Simulation summary

GaN(101̄0) passivated by one NH₂ on each outermost Ga and one H on each outermost N, with 6.1 HF per nm² adsorbed, 0.99 nm² slab cell by r2SCAN+rVV10 -> mean net atomic charge (Bader) of added H with 1 N neighbours 0.41 e, mean H-N bond length for added H bonded to 1 N 1.022 angstrom
clean Cu(100) surface after uptake of 1.0 F atoms/nm², 1.01 nm² slab cell by r2SCAN+rVV10 -> mean net atomic charge (Bader) of added F with 2 Cu neighbours -0.72 e, mean F-Cu bond length for added F bonded to 2 Cu 1.947 angstrom
AlN(101̄0) with Al–F and N–H capping, one per top atom, after 4.3 N per nm² have each given way to 3 F, 0.93 nm² slab cell by r2SCAN+rVV10 (remark: a rebuilt layer, which a real surface needn't reach) -> mean net atomic charge (Bader) of added F with 2 Al neighbours -0.92 e, mean F-Al bond length for added F bonded to 2 Al 1.817 angstrom
0.8 nm⁻² HCl adsorbed on β-Si₃N₄(101̄0) with 4.5 nm⁻² NH₂ and 4.5 nm⁻² NH, 1.32 nm² slab cell by r2SCAN+rVV10 -> mean Bader charge (added Cl held by hydrogen bonds alone) -0.81 e
Ge(110), with one H on each top Ge atom, after adsorbing 8.8 H per nm², 1.36 nm² cell by r2SCAN+rVV10 (remark: a rebuilt layer, which a real surface needn't reach) -> mean net atomic charge (Bader) of added H with 1 Ge neighbours -0.31 e, mean H-Ge bond length for added H bonded to 1 Ge 1.531 angstrom
fluorinated bixbyite Y₂O₃(111) slab with 3.1 F_bridge per nm² plus 2.1 adsorbed HF per nm², 1.94 nm² slab cell by r2SCAN+rVV10 -> mean net atomic charge (Bader) of added H with 1 O neighbours 0.56 e, mean H-O bond length for added H bonded to 1 O 0.961 angstrom
initially bare Si0.5Ge0.5(100), with buckled dimers (p(2×2)), after adsorbing 1.6 Cl per nm², 1.23 nm² cell by r2SCAN+rVV10 (remark: one random arrangement of the alloy) -> mean net atomic charge (Bader) of added Cl with 1 Si neighbours -0.78 e, mean Cl-Si bond length for added Cl bonded to 1 Si 2.083 angstrom
clean Ir(100) surface after uptake of 10.2 Br atoms/nm², 1.18 nm² slab cell by r2SCAN+rVV10 -> mean net atomic charge (Bader) of added Br with 1 Ir neighbours -0.23 e, mean Br-Ir bond length for added Br bonded to 1 Ir 2.409 angstrom
initially bare rutile GeO2(110), after adsorbing 3.7 HF per nm², 1.07 nm² cell by r2SCAN+rVV10 (remark: sensitive to the slab's thickness) -> mean net atomic charge (Bader) of added H with 1 O neighbours 0.65 e, mean H-O bond length for added H bonded to 1 O 0.982 angstrom
SrO-terminated tetragonal SrTiO₃ (001), bare before modification, with 5.0 O/nm² substituted by 2 Br each, 1.21 nm² slab cell by r2SCAN+rVV10 (remark: a rebuilt layer, which a real surface needn't reach) -> mean Bader charge (added Br bonded to 3 Sr and 1 Ti, with at least one of those over 0.6 Å above it) -0.76 e, mean Br-Ti bond length (added Br bonded to 3 Sr and 1 Ti, with at least one of those over 0.6 Å above it) 2.882 Å, mean Br-Sr bond length (added Br bonded to 3 Sr and 1 Ti, with at least one of those over 0.6 Å above it) 3.067 Å